Simulation summary

## the reaction Pt(cyclo[CH2CH2CHCHCH2CHCHCH])* → Pt* + cyclo[CH2CH2CHCHCH2CHCHCH]* on Si-terminated PtSi(011) (axes b < a < c)
RPBE//rev-vdW-DF2 results
remark: this method puts whole depositions too far uphill; the surface itself rearranges
surface reaction energy ΔE, each adsorbate in its own cell: 0.81 eV

## β-phase Ga₂O₃ (C2/m) at a doping level of 3.2×10²¹ cm⁻³ (Sc substituting for 8.33% of the Ga atoms), neutral impurity under periodic boundary conditions, site surrounded by 6 O, cell held at the undoped r2SCAN lattice, without spin-orbit coupling
r²SCAN results
remark: not checked against measurements
free carriers per dopant in the host bands: 0.00

## amorphous Si3N4 with 4.3 NH2 and 4.3 NH per nm², reaction N-H* + Ru(tmm)(CO)3 → N-Ru(CO)3(tmm·H)* (Ru(tmm)(CO)3 = tricarbonyl(trimethylenemethane)ruthenium) at a full inhibitor layer of 2,2,6,6-tetramethyl-3,5-heptanedione (enol) (bound by Hthd + NH2* → C11H19O2* + NH3; 1.7 per nm²), less one molecule per cell,, 1.16 nm² cell, gas at 10 Pa
transition-state theory on rev-vdW-DF2//r²SCAN+rVV10 results
remark: not checked against measurements; from a constrained structure, not a true saddle; its edge-sharing tetrahedra may be unusually reactive; one patch of a glass that a learned potential made; the reference layer relaxed to a lower form; the slab has a lower form; the true top may be higher; with estimated vibrations
activation energy for reaction out of the adsorbed state from the Arrhenius equation at 250 °C: 1.09 eV
log10(k/s⁻¹) from the adsorbed state at 250 °C: 2.6
log10 of the reverse rate constant in s⁻¹ at 250 °C: 8.3
log10 of the forward rate per site in s⁻¹ at 250 °C, ignoring the reverse reaction: -5.8

## NH₂NH(a) → NH₂N(a) + H(a) on the Ir(111) facet
harmonic transition-state theory on RPBE//rev-vdW-DF2 results
log10 of the forward rate constant in s⁻¹ at 200 °C: 2.0
log10 of the forward rate constant in s⁻¹ at 300 °C: 4.0
log10 of the forward rate constant in s⁻¹ at 400 °C: 5.5
log10 of the reverse rate coefficient in s⁻¹ per surface site at 300 °C, for unit coverages of the reacting species: 2.2

## single cobalt adatom on copper (111) subjected to 1.5% in-plane biaxial compression
transition-state theory on PBEsol with r²SCAN+rVV10's prefactor results
remark: not checked against measurements; only a scale, as the barrier is under 3 kT
per-path rate constant for hopping in the lowest-barrier direction at 25 °C: 4.6e+11 s⁻¹
per-path rate constant for hopping in the lowest-barrier direction at 100 °C: 6.2e+11 s⁻¹
per-path rate constant for hopping in the lowest-barrier direction at 250 °C: 8.7e+11 s⁻¹
per-path rate constant for hopping in the lowest-barrier direction at 400 °C: 1e+12 s⁻¹

## bare rutile SnO2(110), reaction Sn* + SiF4(g) → [1 Si in Sn's place]* + SnF4(g) at a top Sn atom (originally bonded to 5 O), 1.29 nm² cell
r²SCAN+rVV10 results
remark: not checked against measurements; sensitive to the slab's thickness
ΔE of the conversion reaction: 3.26 eV

## amorphous InGaZnO4 of low density (5.24 g/cm³), O atom (bonded to 2 In and 1 Ga; 2.98 Å from the defect) at interstitial H (charge +1; as a hydroxyl; nearest metals In at 2.6 Å, In at 2.7 Å, Ga at 3.0 Å, Ga at 3.1 Å and Zn at 3.1 Å)
LAK on r²SCAN geometries results
remark: such values missed their lab check; a learned potential made the glass
oxygen-17 quadrupolar coupling C_Q: 4.52 MHz

## AbC AbC-stacked parallel SnS₂-on-ZrS₂ heterobilayer, stacking order: bottom → top, anions: uppercase, in-plane lattices: strained to match
HSE06 on r²SCAN+rVV10 geometries results
remark: not checked against measurements
Ev(Γ) vs. top-surface vacuum level: -7.119 eV
contribution of layer 1 from the bottom to the valence band maximum: 99 %
contribution of layer 2 from the bottom to the valence band maximum: 1 %
CBM energy at the M point referenced to the top-surface vacuum level: -5.193 eV
CBM weight on layer 1 from the bottom: 81 %
CBM weight on layer 2 from the bottom: 19 %

## rhodium (space group Fm3̄m, No. 225), adsorbed O* on the (111) facet, unreconstructed vicinal (332), close-packed B-type steps (triangular microfacet), terrace width 12.3 Å, one O per 8.0 Å of step length, O at a step site bound to 2 step-edge Rh
PBEsol results
remark: not checked against measurements
relative energy ΔE with respect to the most favorable terrace site: -0.18 eV

## a-SiO₂ with a free-OH surface coverage of 1.4 groups/nm², etch step (*O)3SiF + HF(g) + HF(g) → (*O)2SiF2 + *OH + HF(g) (HF breaking the Si-O back bond, with a second HF as the proton's relay), Si site with initial bond lengths Si-F 1.58 Å and Si-O 1.62, 1.64, 1.66 Å, breaking the 1.66 Å bond, 1.45 nm² cell
r²SCAN+rVV10 results
remark: not checked against measurements; one patch of a glass that a learned potential made; one site of one small amorphous model; the surface is metastable, as it has a lower form
energy of reaction for infinitely separated reactants and products: -1.96 eV
energy of the separated products relative to the separated reactants for the best site found: -2.01 eV
reaction energy from separated reactants to adsorbed products: -2.29 eV
E_des of the gaseous product: 0.33 eV

## gas-phase dissociative ionization e⁻ + InH2Me → InHMe + H⁺ + 2 e⁻
ωB97M-V//ωB97X-D3(BJ) results
remark: not checked against measurements
0 K thermochemical threshold energy: 16.51 eV

## polar orthorhombic (Pca21) ZrO2 with La on 3.12% of the cation sites, Y on 3.12% of the cation sites and compensating vacancies on 1.56% of the O sites, stress-free, one quasi-random Zr30LaYO63 cell
r²SCAN+rVV10 results
mean Z* of La: 4.26 e
mean Z* of Zr: 5.35 e
mean Z* of Y: 4.02 e
mean Z* of O: -2.68 e

## gas-phase dissociative electron attachment e⁻ + Mo(NtBu)2H2 → Mo(NtBu)2H⁻ + H
B2GP-PLYP-D3(BJ)//ωB97X-D3(BJ) results
remark: not checked against measurements; a ground state's spin is unsure
0 K thermochemical threshold energy: 2.12 eV

## K–Nb pair (neutral atoms, isolated), lowest-energy state found, with respect to the isolated atoms
scalar-relativistic r²SCAN results
remark: not checked against measurements
energy relative to the separated atoms at R = 0.6 Å: 817.7 eV
energy relative to the separated atoms at R = 0.7 Å: 503.4 eV
energy relative to the separated atoms at R = 0.8 Å: 316.7 eV
energy relative to the separated atoms at R = 0.9 Å: 198.6 eV
energy relative to the separated atoms at R = 1 Å: 128.5 eV
energy relative to the separated atoms at R = 1.1 Å: 85.45 eV

## RuO₄ adsorbed on the hydroxylated (0001) surface of α-Al₂O₃, with 15.3 bridging OH groups per nm², non-dissociative adsorption, θ = 0.73 nm⁻²
r²SCAN+rVV10 results
remark: the gap nearly closes, so it's sensitive to the cell and method
E_def,surf: 0.05 eV
energy cost of distorting the adsorbate from its free geometry to its adsorbed geometry: 0.10 eV
interaction energy of the deformed adsorbate and surface: -0.79 eV
nonlocal correlation contribution to the adsorption energy (dispersion): -0.29 eV
adsorption ΔZPE: 0.02 eV
harmonic wavenumber of the highest-frequency adsorbate mode: 972 1/cm

## Ge–Pd pair (neutral atoms, isolated), lowest-energy state found, with respect to the isolated atoms
scalar-relativistic ωB97M-V results
remark: not checked against measurements
energy relative to the separated atoms at R = 1.3 Å: 37.95 eV
energy relative to the separated atoms at R = 1.4 Å: 22.60 eV
energy relative to the separated atoms at R = 1.5 Å: 12.87 eV
energy relative to the separated atoms at R = 1.6 Å: 6.731 eV
energy relative to the separated atoms at R = 1.8 Å: 0.518 eV
energy relative to the separated atoms at R = 2 Å: -1.655 eV